Simulation summary

According to DFT (PBEsol), CoPtRuTa in P4mm, #99 (remark: doubtful) has a total magnetic moment per atom of 0.0 Bohr magnetons per atom.